DFT-r2SCAN run on Ca2 Cu1 [Pnma] finished: permittivity at 633 nm (ε1) = -12, permittivity at 633 nm (ε2) = 8.3
DFT-r2SCAN run on Ag1 Ga2 In1 [C2/m] finished: permittivity at 633 nm (ε1) = -26, permittivity at 633 nm (ε2) = 28
DFT-r2SCAN run on Ag1 Pt2 S4 [Fd-3m] finished: permittivity at 633 nm (ε1) = 14, permittivity at 633 nm (ε2) = 9.9
DFT-r2SCAN run on PtCu4Au [Immm] finished: permittivity at 633 nm (ε1) = -9.5, permittivity at 633 nm (ε2) = 23
DFT-r2SCAN run on Ag6 Al1 Ga2 [P-1] finished: permittivity at 633 nm (ε1) = -18, permittivity at 633 nm (ε2) = 20
DFT-r2SCAN run on Ag2 Au1 Ba1 In1 [Imm2] finished: permittivity at 633 nm (ε1) = -12, permittivity at 633 nm (ε2) = 10
DFT-r2SCAN run on Ca1 Cu2 Pd4 [I4/mmm] finished: permittivity at 633 nm (ε1) = -2.3, permittivity at 633 nm (ε2) = 15
DFT-r2SCAN run on Ag2 Ca1 Sn1 [Pmmn] finished: permittivity at 633 nm (ε1) = -9.9, permittivity at 633 nm (ε2) = 27
r²SCAN+rVV10 run on Bi2 Sb1 Zr3 [Cmcm] finished: permittivity at 633 nm (ε1) = 6.9, permittivity at 633 nm (ε2) = 21
DFT-r2SCAN run on Co1 V3 [Pm-3n] finished: permittivity at 633 nm (ε1) = -12, permittivity at 633 nm (ε2) = 45
DFT-r2SCAN run on Au3 Cu4 Mg2 [C2/m] finished: permittivity at 633 nm (ε1) = -14, permittivity at 633 nm (ε2) = 6.1
DFT-r2SCAN run on P1 Rh1 Y2 [Amm2] finished: permittivity at 633 nm (ε1) = 6.9, permittivity at 633 nm (ε2) = 16
DFT-r2SCAN run on Ir1 La2 Pt3 Sn4 [P-4m2] finished: permittivity at 633 nm (ε1) = -0.17, permittivity at 633 nm (ε2) = 15
DFT-r2SCAN run on Nb2 Ta1 W1 [P4/mmm] finished: permittivity at 633 nm (ε1) = -0.31, permittivity at 633 nm (ε2) = 20
DFT-r2SCAN run on Mg2 Pd1 Zn2 [C2/c] finished: permittivity at 633 nm (ε1) = -15, permittivity at 633 nm (ε2) = 12
DFT-r2SCAN run on LaIr2Si [I41/amd] finished: permittivity at 633 nm (ε1) = 6.3, permittivity at 633 nm (ε2) = 23